{"compound": "Ge2TeSe", "space_group": "R-3m", "method": "G0W0@r2SCAN (with r2SCAN's spin-orbit coupling added)", "calculated Eg^dir (G0W0+SOC) [eV]": 0.38, "lowest direct bandgap relative to the fundamental bandgap (one-shot GW with spin-orbit interaction) [eV]": 0.02}